ScIrAg6 (Fm-3m) by DFT-r2SCAN (remark: doubtful) -> near-Fermi-level density of states (DOS, window half-width ≈ 0.2 eV) 0.480 states/eV per atom
WSnPtS6 (Cm) by DFT-r2SCAN -> computed band gap 0.00 eV
Ca2Ag3Au (R-3m) by DFT-r2SCAN -> minimum optical phonon frequency ω_min at the Γ point (imaginary modes negative) 53.86 cm-1
CdGa4Bi4S (R3m) by MACE-MPA-0 (machine-learned potential) (remark: without LO-TO splitting) -> maximum zone-center phonon frequency (no LO-TO splitting) 261 cm-1